With r2SCAN+U, we obtain for Mn<sub>4</sub>Y<sub>3</sub>CaO<sub>12</sub> (Pm) a vibrational free energy (50 K) of 61 meV/atom, a vibrational free energy (100 K) of 60 meV/atom, a vibrational free energy (200 K) of 52 meV/atom, a vibrational free energy (298 K) of 37 meV/atom, a vibrational free energy (600 K) of -49 meV/atom and a vibrational free energy (1000 K) of -218 meV/atom. With r2SCAN, we obtain for Mo<sub>2</sub>Ag<sub>6</sub>O<sub>7</sub>ClF<sub>3</sub> (P3m1) a vibrational free energy (50 K) of 46 meV/atom, a vibrational free energy (100 K) of 41 meV/atom, a vibrational free energy (200 K) of 20 meV/atom, a vibrational free energy (298 K) of -9 meV/atom, a vibrational free energy (600 K) of -139 meV/atom and a vibrational free energy (1000 K) of -368 meV/atom. With r2SCAN, we obtain for Ho3Cu3Sb4 (I-43d) a vibrational free energy (50 K) of 22 meV/atom, a vibrational free energy (100 K) of 17 meV/atom, a vibrational free energy (200 K) of -7 meV/atom, a vibrational free energy (298 K) of -43 meV/atom, a vibrational free energy (600 K) of -198 meV/atom and a vibrational free energy (1000 K) of -462 meV/atom. Calculations on CaSr<sub>2</sub>O<sub>3</sub> (Fddd) with r2SCAN yield a vibrational free energy (50 K) of 45 meV/atom, a vibrational free energy (100 K) of 43 meV/atom, a vibrational free energy (200 K) of 31 meV/atom, a vibrational free energy (298 K) of 10 meV/atom, a vibrational free energy (600 K) of -97 meV/atom and a vibrational free energy (1000 K) of -296 meV/atom.